## rhombohedral ordered Ga0.8Al0.2Sb [R3m]
PET-MAD-S 1.6+D3(BJ) (machine-learned potential) results
arithmetic mean of the Voigt and Reuss shear moduli: 28.13 GPa
polycrystalline Young's modulus (Hill): 71.41 GPa
C11: 94.70 GPa
C12: 32.70 GPa
C13: 27.09 GPa
C33: 101.4 GPa

## monoclinic RbK2NaBr4 [P2/m], ε_biax = +3% in the (001) plane
PBEsol results
static dielectric constant κ: 8.4

## orthorhombic ordered Sn0.2Ge0.1Si0.7 [Imm2]
HSE06 results
theoretical Eg: 0.62 eV

## tetragonal Ag2Pt3Zn [P4/mmm]
optB88-vdW results
softest optical mode frequency at q = 0 (negative if unstable): 45.57 cm-1

## orthorhombic Li2MgCdBiSb [Pmm2], strained +1.8% in shear between [001] and [100]
HSE06 results
theoretical smallest direct gap: 0.906 eV
energy relative to the unstrained structure: 0.726 meV atom⁻¹
shear stress τ: 0.509 GPa

## CsRbLi2Te2 [P4mm], on the lattice of CsKLi2Te2
TASK results
theoretical Eg: 4.22 eV

## trigonal ordered Sn0.125Si0.375Ge0.5 [P3m1], under an applied pressure of 0.5 GPa
r2SCAN results
relative change in volume ΔV/V0: -0.671 %

## triclinic Cu2ZnSnS3Se [P1], uniaxially strained by -1% along [010]
r2SCAN results
remark: without LO-TO splitting
highest Γ-point phonon frequency: 334 cm-1

## rhombohedral PbLaZnNbO6 [R3]
SevenNet-0 (machine-learned potential) results
volume per atom: 13.6 A^3/atom

## rhombohedral In3Ga2As4Sb [R3m], ε_biax = +1% in the (0001) plane
MACE-MPA-0 (machine-learned potential) results
remark: without LO-TO splitting
highest Γ-point phonon frequency: 233 cm-1

## rhombohedral BaTiP2 [R-3m]
PET-OMat-S (machine-learned potential) results
remark: without LO-TO splitting
highest Γ-point phonon frequency: 294 cm-1

## monoclinic Mg4GeSe3S2 [Cm]
r2SCAN results
softest optical mode frequency at q = 0 (negative if unstable): -51.72 cm-1
relative permittivity εr (electronic contribution, averaged over directions): 9.400
directionally averaged long-wavelength refractive index: 3.066